MnRuPdAl (F-43m), on the lattice of MnRuNiAl by r²SCAN+SOC => near-Fermi-level density of states (DOS, window half-width ≈ 0.2 eV) 0.395 states/eV per atom, largest single-site spin moment (m_max) 3.558 μ_B, magnitude of the largest atomic orbital magnetic moment 0.024 μ_B